At the r2SCAN level, the (101) surface of orthorhombic MnFeP (Pnma) (ending in MnP over Mn) shows a moment within spheres of topmost atoms (Mn) of 3.65 μB and a moment within spheres of topmost atoms (Fe) of 2.21 μB.

According to HSE06, a (1 0 1)-oriented Rb2O2 surface (Immm, orthorhombic) (Rb-terminated, with 2 O beneath, from the bulk band edges) (remark: The ionisation energy lies outside the usual range, so it may be wrong) has an ionization potential of 2.56 eV.

According to r2SCAN, a (10-10)-oriented MnFe6Ga surface (P-6m2, hexagonal) (MnFe-terminated, with 2 Fe beneath) has a work function of 4.38 eV.

At the HSE06 level, Sb on Na's site in Na3SbO3 (I-43m) shows a transition level above valence band (-1/-2) of 3.74 eV and a transition level below conduction band (-1/-2) of 0.35 eV.

At the DD-RSH-CAM level, Al on Ti's site in HfTiO4 (P2/c) shows a transition level above valence band (+1/0) of 1.35 eV, a transition level below conduction band (+1/0) of 4.44 eV, a transition level above valence band (0/-1) of 1.71 eV and a transition level below conduction band (0/-1) of 4.08 eV.

At the r2SCAN+rVV10 with HSE06 band edges level, a Pd self-interstitial (Pd_{i}) in Pd(IO3)2 (Pbca, orthorhombic) shows a transition level above valence band (+2/+1) of 0.70 eV, a transition level below conduction band (+2/+1) of 2.15 eV, a transition level above valence band (+1/0) of 1.61 eV, a transition level below conduction band (+1/0) of 1.24 eV, a transition level above valence band (0/-1) of 2.29 eV and a transition level below conduction band (0/-1) of 0.56 eV.

At the r2SCAN level, the gallium–manganese anti-site defect pair in L10 MnGa (P4/mmm, tetragonal) (charge: 0) shows an energy to exchange two nearby atoms of 1.05 eV.

At the DD-RSH-CAM level, Li on Zn's site in Ca2ZnN2 (I4/mmm) shows a transition level above valence band (0/-1) of 0.55 eV and a transition level below conduction band (0/-1) of 1.55 eV.